Crystal  Method  Result
elementary step N2* → 2 N* on NiAl(110) with mixed Al/Ni termination  harmonic transition-state theory on RPBE//rev-vdW-DF2  log10 of the reverse rate constant in s⁻¹ at 300 °C, per site at unit coverages -7.8; log10 of the reactive sticking coefficient at 300 °C -26.7
gaseous [ZnHF]2  PBE0-D3(BJ)  R(Zn-H), central atom-ligand 1.506 Å; R(Zn-F), central atom-ligand 1.935 Å; IAO partial charge of the central Zn atom 1.26 e; net atomic charge of the central zinc atom by Bader partitioning 1.06 e; separation of the two central atoms 2.962 Å